Computed values

rev-vdW-DF2 predicts that the reaction C2H5* → C2H4* + H* on W(110) (remark: this method missed its lab check) has an intrinsic activation energy of the surface step, from the adsorbed reactant of 0.26 eV. r2SCAN predicts that the substitutional-interstitial Ti-O pair (Ti on the Cu site) in cubic copper (Cu) (space group Fm-3m, no. 225) (108-site cell, d_pair = 1.81 Å, 3 host neighbors in common, CN(O–Cu) = 3) has a shortest oxygen-copper distance of 1.86 Å. transition-state theory on HSE06-D3(BJ)//r2SCAN+rVV10 predicts that the reaction NH3(g) → NH2* + H* (dissociative adsorption; NH2 goes to the Si atom and H to the Ge atom) at neighbouring atoms of two dimers in one row (bare Si and bare Ge) on adsorbate-free Si(001)-(2×1) (2.36 nm² slab cell) (remark: r2SCAN+rVV10 missed its lab check on barriers; a state with two lone dangling bonds may have a lower, spin-polarized form) has a log10 r (r in s⁻¹ per free site), from the gas phase at 1 Torr and 600 °C of 4.3, a log10 r (r in s⁻¹ per free site), from the gas phase at 1 Torr and 800 °C of 3.9 and a log10 r (r in s⁻¹ per free site), from the gas phase at 1 Torr and 1000 °C of 3.7. ωB97M-V//ωB97X-D3(BJ) gives gaseous GaCl2 (name: gallium dichloride) a positive-ion energy change on relaxing from the neutral's geometry of -1.22 eV and an energy change of the anion on relaxation from the neutral geometry of -0.66 eV. harmonic transition-state theory on RPBE//rev-vdW-DF2 gives NH3* dissociation to NH2* + H* on NH/Mo(110) with 7.1 NH species/nm² (simulation cell of 1.12 nm² in the surface plane) (remark: the layer has a lower arrangement that the search missed; counts from the reactant's rearranged layer; the search may have missed a lower arrangement of the layer) a log10 of the reverse reaction rate per site in s⁻¹ at unit coverages and 300 °C of 1.1. a mean-field microkinetic model on rev-vdW-DF2 (worse than guessing on published processes) predicts that the Mo3Si film grown by thermal ALD from successive MoF5, SiHCl3 and H2 exposures, in that order, on Si-terminated Mo3Si(110) (doses: 10 Pa for 2 s then 100 Pa for 10 s then 100 Pa for 10 s, with 5 s purges) (remark: this model missed its lab check; growth from the precursor alone may be false; some by-products' volatility is assumed; saturation is unsure, as dense layers rebuild the surface; no growth of Mo3Si; that may be false, as this functional puts deposition too far uphill; a gap in growth may be false, as a full layer can jam in the model) has a net Mo loading per cycle at T = 200 °C of -0.018 atoms/nm² and a net Si loading per cycle at T = 200 °C of -0.0064 atoms/nm². HSE06 + transition-state theory with r2SCAN prefactors gives interstitial H in amorphous In-Ga-Zn-O with an In:Ga:Zn atomic ratio of 1:1:4 (156-atom cell, configuration 2) (remark: a learned potential made the glass; the activation energy is too high, to judge by measurements) a diffusion activation energy of the defect (charge state +1, 100–400 °C) of 1.27 eV and a common logarithm of the pre-exponential diffusion constant D₀ in cm² s⁻¹, charge state +1, 100 to 400 °C of -1.0. HSE06 gives interstitial H near the interface of nitrided SiO2 on the polar faces of 4H-SiC (1.0 Å into the amorphous SiO2 from interface 2, the C face, (000-1), of 4H-SiC against nitrided SiO2, bonded to 1 O at charge +1, bonded to 1 O at charge -1) (remark: one site in one model) a total spin moment in charge state +1 of 0.00 μB, a shortest bond distance from the H atom, to a neighbouring O, charge state +1 of 1.028 Å and an IAO charge of the H atom, charge state +1 of 0.39 e. r2SCAN+rVV10//rev-vdW-DF2 gives the reaction MoH(Cp)* → MoH* + (Cp)* on Mo/N-terminated β-Mo2N(001) (remark: this method puts whole depositions too far uphill) a surface reaction energy ΔE, each adsorbate in its own cell of 1.11 eV. optB88-vdW//rev-vdW-DF2 predicts that the reaction Ru(CH2CHCH2)2(cod)(g) + 6 HCHO(g) → Ru(s) + 7 C2H2(g) + 6 CO(g) + 10 H2(g) (cod: 1,5-cyclooctadiene) (remark: this method missed its lab check, putting depositions too far uphill) has a ΔE_elec of reaction of 18.72 eV, a reaction Gibbs energy at 200 °C with all gaseous species at partial pressures of 1 bar of 4.99 eV, a reaction Gibbs energy at 300 °C with all gaseous species at partial pressures of 1 bar of 2.65 eV and a reaction Gibbs energy at 400 °C with all gaseous species at partial pressures of 1 bar of 0.29 eV. HSE06 predicts that N on O's site in a stack of amorphous HfO2 between TiN(001) electrodes (8.6 Å from the electrode's outer plane at interface 1, in the amorphous HfO2, at a site bonded to 3 Hf, 8.6×10¹³ per cm²) (remark: one site in one model) has a defect charge state with EF aligned to the electrode Fermi level of -1 e, a number of electrons the electrode gains from the defect, from Bader analysis of -0.43, a closest-neighbor bond length of the N atom, to Hf of 2 Å and a net Bader charge of the N atom of -1.75 e. r2SCAN+rVV10 gives the reaction Si-O + NH3 → Si-NH2 + H-O of one molecule with one Si-O bond in organosilicate glass (SiCOH) with one methyl group to each Si (modelled as Si22C22O33H66) (lowest found in a search over such bonds) (remark: barely checked against measurements; the glass is a bond-switching model; probably about 0.2 eV too low, to judge by coupled cluster on molecules) a TS energy (relative to the isolated molecule and bare glass) of 0.93 eV.